First-principles data

We ran ωB97M-V/SMD//B3LYP-D4 with 12 explicit outer waters on the loss of H⁺ from [Co(C2H3O2)(H2O)5]²⁺ to form [Co(C2H3O2)(OH)(H2O)4]⁺ in aqueous solution (ligand, in any protonation state: acetate) (remark: this method missed its lab check; the method's mean absolute error on like measurements is 1.6 log units) and found that its pK_a at 25 °C is 2.0 and its standard-state reaction Gibbs free energy (25 °C) is 11.6 kJ mol⁻¹. When the aqueous equilibrium [Pb(HSO4)(H2O)6]⁺ ⇌ [Pb(SO4)(H2O)3] + 3 H2O + H⁺ (ligand, in any protonation state: sulfate) is calculated with PBE0-D3(BJ)/SMD//B3LYP-D4 with 12 explicit outer waters (remark: the same calculation in ωB97M-V/SMD missed its lab check; the method's mean absolute error on like measurements is 2.2 log units), the pK_a at 25 °C is -0.2. When the aqueous equilibrium [Ca(C5H7O2)(H2O)5]⁺ ⇌ [Ca(C5H7O2)(OH)(H2O)3] + H2O + H⁺ (ligand, in any protonation state: acetylacetonate) is calculated with r2SCAN-D4/SMD//B3LYP-D4 with no outer waters and a literature proton hydration energy (remark: the same calculation in ωB97M-V/SMD missed its lab check; the method's mean absolute error on like measurements is 4.0 log units), the pK_a at 25 °C is 16.1. When the dissociation of [Co(C3H4N2)2(H2O)4]²⁺ into [Co(C3H4N2)2(OH)(H2O)2]⁺, H2O and H⁺ in water (ligand, in any protonation state: imidazole) is calculated with ωB97M-V/C-PCM//B3LYP-D4 with no outer waters and a literature proton hydration energy (remark: the same calculation in ωB97M-V/SMD missed its lab check), the pK_a at 25 °C is 9.5. We ran ωB97M-V/SMD//B3LYP-D4 with 12 explicit outer waters on the dissociation of [Zn(CH2N5)(H2O)5]⁺ into [Zn(CH2N5)(OH)(H2O)3], H2O and H⁺ in water (ligand, in any protonation state: 5-aminotetrazolate) (remark: this method missed its lab check; the method's mean absolute error on like measurements is 1.6 log units) and found that its pK_a at 25 °C is 7.1 and its standard-state reaction Gibbs free energy (25 °C) is 40.6 kJ mol⁻¹. We ran r2SCAN-D4/SMD//B3LYP-D4 with 12 explicit outer waters on the loss of H⁺ from [Au(NO3)(H2O)3]²⁺ to form [Au(NO3)(OH)(H2O)2]⁺ in aqueous solution (ligand, in any protonation state: nitrate) (remark: the same calculation in ωB97M-V/SMD missed its lab check; the method's mean absolute error on like measurements is 2.6 log units) and found that its pK_a at 25 °C is -2.6. When the aqueous equilibrium [Pb(C3H3O4)(H2O)3]⁺ ⇌ [Pb(C3H2O4)(H2O)3] + H⁺ (ligand, in any protonation state: malonate) is calculated with DLPNO-CCSD(T)/CBS//B3LYP-D4 plus ωB97M-V/SMD solvation with no outer waters and a literature proton hydration energy (remark: the same calculation in ωB97M-V/SMD missed its lab check; the method's mean absolute error on like measurements is 4.4 log units), the pK_a at 25 °C is 5.9. When the dissociation of [Fe(C3H3O4)(H2O)5]⁺ into [Fe(C3H2O4)(H2O)4], H2O and H⁺ in water (ligand, in any protonation state: malonate) is calculated with PBE0-D3(BJ)/SMD//B3LYP-D4 with 12 explicit outer waters (remark: the same calculation in ωB97M-V/SMD missed its lab check; the method's mean absolute error on like measurements is 2.2 log units), the pK_a at 25 °C is -0.4. We ran PBE0-D3(BJ)/SMD//B3LYP-D4 with no outer waters and a literature proton hydration energy on the aqueous acid–base equilibrium [Pb(C3H2O4)(H2O)3] ⇌ H⁺ + [Pb(C3H2O4)(OH)(H2O)2]⁻ (ligand, in any protonation state: malonate) (remark: the same calculation in ωB97M-V/SMD missed its lab check; the method's mean absolute error on like measurements is 4.1 log units) and found that its pK_a at 25 °C is 13.0. We ran r2SCAN-D4/SMD//B3LYP-D4 with no outer waters and a literature proton hydration energy on the solution-phase equilibrium [Sn(C2H9N2)(OH)(H2O)3]²⁺ ⇌ [Sn(C2H8N2)(OH)]⁺ + H⁺ + 3 H2O (solvent: water) (ligand, in any protonation state: ethylenediamine) (remark: the same calculation in ωB97M-V/SMD missed its lab check; the method's mean absolute error on like measurements is 4.0 log units) and found that its pK_a at 25 °C is -2.0. When the aqueous equilibrium [Ag(SO4)(H2O)3]⁻ ⇌ [Ag(SO4)(OH)]²⁻ + 2 H2O + H⁺ (ligand, in any protonation state: sulfate) is calculated with r2SCAN-D4/SMD//B3LYP-D4 with 12 explicit outer waters (remark: the same calculation in ωB97M-V/SMD missed its lab check; the method's mean absolute error on like measurements is 2.6 log units), the pK_a at 25 °C is 5.7. We ran LC-ωPBE-D3(BJ)/SMD//B3LYP-D4 with no outer waters and a literature proton hydration energy on the aqueous equilibrium [Mg(H3SiO4)(H2O)5]⁺ ⇌ [Mg(H3SiO4)(OH)(H2O)4] + H⁺ (ligand, in any protonation state: silicate) (remark: the same calculation in ωB97M-V/SMD missed its lab check; the method's mean absolute error on like measurements is 4.1 log units) and found that its pK_a at 25 °C is 14.1. We ran r2SCAN-D4/SMD//B3LYP-D4 with no outer waters and a literature proton hydration energy on the loss of H⁺ from [Sc(H2PO4)(H2O)5]²⁺ to form [Sc(HPO4)(H2O)5]⁺ in aqueous solution (ligand, in any protonation state: phosphate) (remark: the same calculation in ωB97M-V/SMD missed its lab check; the method's mean absolute error on like measurements is 4.0 log units) and found that its pK_a at 25 °C is 0.1. When the loss of H⁺ from [La(NO3)(H2O)7]²⁺ to form [La(NO3)(OH)(H2O)6]⁺ in aqueous solution (ligand, in any protonation state: nitrate) is calculated with r2SCAN-D4/SMD//B3LYP-D4 with 12 explicit outer waters (remark: the same calculation in ωB97M-V/SMD missed its lab check; the method's mean absolute error on like measurements is 2.6 log units), the pK_a at 25 °C is 8.5. When the aqueous equilibrium [TeO(C2H4NO2)(OH)4]⁻ ⇌ [TeO2(C2H4NO2)(OH)3]²⁻ + H⁺ (ligand, in any protonation state: glycinate) is calculated with r2SCAN-D4/SMD//B3LYP-D4 with no outer waters and a literature proton hydration energy (remark: the same calculation in ωB97M-V/SMD missed its lab check; the method's mean absolute error on like measurements is 4.0 log units), the pK_a at 25 °C is 13.2. We ran ωB97M-V/C-PCM//B3LYP-D4 with no outer waters and a literature proton hydration energy on the conversion of [Ti(C2O4)2(H2O)3] to [Ti(C2O4)2(OH)(H2O)]⁻ in water by H⁺ dissociation coupled with H2O elimination (ligand, in any protonation state: oxalate) (remark: the same calculation in ωB97M-V/SMD missed its lab check) and found that its pK_a at 25 °C is -14.1.